First-principles data

[r²SCAN with HSE06 band edges] orthorhombic LaScO3 (space group Pnma, no. 62), substitutional Mg impurity at the La site: transition level above valence band (0/-1) = 0.75 eV, transition level below conduction band (0/-1) = 5.10 eV
[r²SCAN+rVV10 with HSE06 band edges] Be2Te7Cl6 (space group Pnnm, no. 58), substitutional Se impurity at the Cl site, site 8h at 0.14 0.15 0.15: transition level above valence band (+1/0) = 0.42 eV, transition level below conduction band (+1/0) = 1.38 eV, transition level above valence band (0/-1) = 0.54 eV, transition level below conduction band (0/-1) = 1.26 eV
[r²SCAN] monoclinic HfO2, N–S defect pair (N_i–S_O) (remark: S_O–N_i(+6) may not be converged; S_O–N_i(+5) can rearrange into a lower defect; S_O–N_i(+5) may not be converged; S_O–N_i can rearrange into a lower defect; a level of S_O–N_i may be missing): transition level above valence band (+6/+5) = 0.03 eV
[HSE06] BiTaO4 (space group Pnna, no. 52), Bi self-interstitial: transition level above valence band (+5/+4) = 0.67 eV, transition level below conduction band (+5/+4) = 3.79 eV, transition level above valence band (+4/+3) = 0.74 eV, transition level below conduction band (+4/+3) = 3.71 eV, transition level above valence band (+3/+1) = 3.02 eV, transition level below conduction band (+3/+1) = 1.43 eV